Simulation summary

According to PBEsol + Boltzmann transport with a constant mean free path, Bi2Te3-type In2Te3 (geometry optimized at the r²SCAN level) (remark: the same calculation in r2SCAN missed its lab check; without dispersion, so weakly bound layers or chains may lie too far apart; so anisotropic that a polycrystal's value can lie far from the mean) has a 295 K Hall concentration (unsigned, from the mean Hall coefficient) of 1.09 ×10²² cm⁻³ and a μ_Hall/ℓ (T = 295 K, MFP ℓ in nm) of 1.21 cm²/(V s).
According to r2SCAN with spin–orbit coupling + Boltzmann transport with a constant mean free path, SrHg2In2 [I4/mmm, tetragonal] (geometry optimized at the r²SCAN level) (remark: the same calculation in r2SCAN missed its lab check) has a 295 K Hall concentration (unsigned, from the mean Hall coefficient) of 3.64 ×10²² cm⁻³ and a μ_Hall/ℓ (T = 295 K, MFP ℓ in nm) of 1.06 cm²/(V s).
According to PBEsol + Boltzmann transport with a constant mean free path, Y3SnC [Pm-3m] (r2SCAN structure) (remark: the same calculation in r2SCAN missed its lab check) has a 295 K Hall concentration (unsigned, from the mean Hall coefficient) of 0.998 ×10²² cm⁻³ and a μ_Hall/ℓ (T = 295 K, MFP ℓ in nm) of 2.71 cm²/(V s).
At the LAK + Boltzmann transport with a constant mean free path level, BiRe2O6 [C2/c] (r2SCAN structure, axes b < c < a) (remark: the same calculation in r2SCAN missed its lab check; so anisotropic that a polycrystal's value can lie far from the mean) shows a 295 K Hall concentration (unsigned, from the mean Hall coefficient) of 0.785 ×10²² cm⁻³ and a μ_Hall/ℓ (T = 295 K, MFP ℓ in nm) of 2.63 cm²/(V s).
At the PBEsol + Boltzmann transport with a constant mean free path level, Cu9S5 [R-3m] (r2SCAN structure) (remark: the same calculation in r2SCAN missed its lab check; so anisotropic that a polycrystal's value can lie far from the mean) shows a 295 K Hall concentration (unsigned, from the mean Hall coefficient) of 0.546 ×10²² cm⁻³ and a μ_Hall/ℓ (T = 295 K, MFP ℓ in nm) of 3.78 cm²/(V s).
At the r2SCAN + Boltzmann transport with a constant mean free path level, TiPdGe [Pnma, orthorhombic] (r²SCAN meta-GGA geometry, axes labelled c, a, b from longest to shortest) (remark: this method missed its lab check; its Fermi surface is small, so slight doping could change this greatly; the bands' parts of the mean Hall coefficient nearly cancel, so unequal scattering could change even its sign) shows a 295 K Hall concentration (unsigned, from the mean Hall coefficient) of 0.142 ×10²² cm⁻³ and a μ_Hall/ℓ (T = 295 K, MFP ℓ in nm) of 2.78 cm²/(V s).
According to r2SCAN + Boltzmann transport with a constant mean free path, NbAu2 [P6/mmm, hexagonal] (geometry optimized at the r²SCAN level) (remark: this method missed its lab check; the lattice has imaginary phonons at 295 K in one or more functionals; so anisotropic that a polycrystal's value can lie far from the mean) has a 295 K Hall concentration (unsigned, from the mean Hall coefficient) of 1.45 ×10²² cm⁻³ and a μ_Hall/ℓ (T = 295 K, MFP ℓ in nm) of 2.48 cm²/(V s).
At the r2SCAN + Boltzmann transport with a constant mean free path level, Hg [R-3m] (r2SCAN structure) (remark: this method missed its lab check; the lattice has imaginary phonons at 295 K in one or more functionals; the bands' parts of the mean Hall coefficient nearly cancel, so unequal scattering could change even its sign) shows a 295 K Hall concentration (unsigned, from the mean Hall coefficient) of 7.25 ×10²² cm⁻³ and a μ_Hall/ℓ (T = 295 K, MFP ℓ in nm) of 0.681 cm²/(V s).
According to PBEsol + Boltzmann transport with a constant mean free path, NbPS [Immm, orthorhombic] (r2SCAN-relaxed structure, a < b < c) (remark: the same calculation in r2SCAN missed its lab check; so anisotropic that a polycrystal's value can lie far from the mean) has a 295 K Hall concentration (unsigned, from the mean Hall coefficient) of 0.916 ×10²² cm⁻³ and a μ_Hall/ℓ (T = 295 K, MFP ℓ in nm) of 3.36 cm²/(V s).
According to LAK + Boltzmann transport with a constant mean free path, KRh2As2 [I4/mmm, tetragonal] (geometry optimized at the r²SCAN level) (remark: the same calculation in r2SCAN missed its lab check; so anisotropic that a polycrystal's value can lie far from the mean) has a 295 K Hall concentration (unsigned, from the mean Hall coefficient) of 0.820 ×10²² cm⁻³ and a μ_Hall/ℓ (T = 295 K, MFP ℓ in nm) of 3.04 cm²/(V s).
According to r2SCAN + Boltzmann transport with a constant mean free path, PtGe2 [Pnnm, orthorhombic] (r²SCAN geometry, c < a < b setting) (remark: this method missed its lab check) has a 295 K Hall concentration (unsigned, from the mean Hall coefficient) of 1.11 ×10²² cm⁻³ and a μ_Hall/ℓ (T = 295 K, MFP ℓ in nm) of 3.35 cm²/(V s).
According to LAK + Boltzmann transport with a constant mean free path, LiNi2Sn [Fm-3m] (r2SCAN structure) (remark: the same calculation in r2SCAN missed its lab check; the lattice has imaginary phonons at 295 K in one or more functionals) has a 295 K Hall concentration (unsigned, from the mean Hall coefficient) of 53.5 ×10²² cm⁻³ and a μ_Hall/ℓ (T = 295 K, MFP ℓ in nm) of 0.158 cm²/(V s).
At the LAK + Boltzmann transport with a constant mean free path level, Pt2In3 [P-3m1, trigonal] (geometry optimized at the r²SCAN level) (remark: the same calculation in r2SCAN missed its lab check) shows a 295 K Hall concentration (unsigned, from the mean Hall coefficient) of 1.13 ×10²² cm⁻³ and a μ_Hall/ℓ (T = 295 K, MFP ℓ in nm) of 2.87 cm²/(V s).
At the LAK + Boltzmann transport with a constant mean free path level, Nb3Ga2 [P4/mbm] (r2SCAN structure) (remark: the same calculation in r2SCAN missed its lab check; so anisotropic that a polycrystal's value can lie far from the mean) shows a 295 K Hall concentration (unsigned, from the mean Hall coefficient) of 2.08 ×10²² cm⁻³ and a μ_Hall/ℓ (T = 295 K, MFP ℓ in nm) of 1.64 cm²/(V s).
At the r2SCAN with spin–orbit coupling + Boltzmann transport with a constant mean free path level, Li2Ga [Cmcm, orthorhombic] (r²SCAN geometry, c < a < b setting) (remark: the same calculation in r2SCAN missed its lab check) shows a 295 K Hall concentration (unsigned, from the mean Hall coefficient) of 4.71 ×10²² cm⁻³ and a μ_Hall/ℓ (T = 295 K, MFP ℓ in nm) of 0.843 cm²/(V s).
According to HSE06 + Boltzmann transport with a constant mean free path, Pd3Bi2S2 [I2_13, cubic] (geometry optimized at the r²SCAN level) (remark: the same calculation in r2SCAN missed its lab check) has a 295 K Hall concentration (unsigned, from the mean Hall coefficient) of 1.37 ×10²² cm⁻³ and a μ_Hall/ℓ (T = 295 K, MFP ℓ in nm) of 1.54 cm²/(V s).
At the PBEsol + Boltzmann transport with a constant mean free path level, B33 ZrAl (r2SCAN-relaxed structure, a < c < b) (remark: the same calculation in r2SCAN missed its lab check; so anisotropic that a polycrystal's value can lie far from the mean) shows a 295 K Hall concentration (unsigned, from the mean Hall coefficient) of 1.26 ×10²² cm⁻³ and a μ_Hall/ℓ (T = 295 K, MFP ℓ in nm) of 3.79 cm²/(V s).
At the r2SCAN + Boltzmann transport with a constant mean free path level, cubic BaNbO3 (geometry optimized at the r²SCAN level) (remark: this method missed its lab check) shows a 295 K Hall concentration (unsigned, from the mean Hall coefficient) of 1.93 ×10²² cm⁻³ and a μ_Hall/ℓ (T = 295 K, MFP ℓ in nm) of 2.12 cm²/(V s).
According to LAK + Boltzmann transport with a constant mean free path, CaPd2As2 [I4/mmm, tetragonal] (geometry optimized at the r²SCAN level) (remark: the same calculation in r2SCAN missed its lab check) has a 295 K Hall concentration (unsigned, from the mean Hall coefficient) of 17.5 ×10²² cm⁻³ and a μ_Hall/ℓ (T = 295 K, MFP ℓ in nm) of 0.248 cm²/(V s).
According to HSE06 + Boltzmann transport with a constant mean free path, ZrNiSi [Pnma, orthorhombic] (r²SCAN meta-GGA geometry, axes labelled c, a, b from longest to shortest) (remark: the same calculation in r2SCAN missed its lab check) has a 295 K Hall concentration (unsigned, from the mean Hall coefficient) of 0.319 ×10²² cm⁻³ and a μ_Hall/ℓ (T = 295 K, MFP ℓ in nm) of 1.53 cm²/(V s).
According to r2SCAN with spin–orbit coupling + Boltzmann transport with a constant mean free path, C14 Laves phase ScRe2 (geometry optimized at the r²SCAN level) (remark: the same calculation in r2SCAN missed its lab check; the mean Hall coefficient's sign depends on the scattering that is assumed) has a 295 K Hall concentration (unsigned, from the mean Hall coefficient) of 9.72 ×10²² cm⁻³ and a μ_Hall/ℓ (T = 295 K, MFP ℓ in nm) of 0.453 cm²/(V s).
According to LAK + Boltzmann transport with a constant mean free path, Y3AlC [Pm-3m] (r2SCAN structure) (remark: the same calculation in r2SCAN missed its lab check; its Fermi surface is small, so slight doping could change this greatly) has a 295 K Hall concentration (unsigned, from the mean Hall coefficient) of 0.0443 ×10²² cm⁻³ and a μ_Hall/ℓ (T = 295 K, MFP ℓ in nm) of 7.02 cm²/(V s).
According to PBEsol + Boltzmann transport with a constant mean free path, pyrite CuS2 (geometry optimized at the r²SCAN level) (remark: the same calculation in r2SCAN missed its lab check) has a 295 K Hall concentration (unsigned, from the mean Hall coefficient) of 3.20 ×10²² cm⁻³ and a μ_Hall/ℓ (T = 295 K, MFP ℓ in nm) of 1.51 cm²/(V s).
According to HSE06 + Boltzmann transport with a constant mean free path, YNb6Sn6 [P6/mmm, hexagonal] (geometry optimized at the r²SCAN level) (remark: the same calculation in r2SCAN missed its lab check) has a 295 K Hall concentration (unsigned, from the mean Hall coefficient) of 0.371 ×10²² cm⁻³ and a μ_Hall/ℓ (T = 295 K, MFP ℓ in nm) of 3.41 cm²/(V s).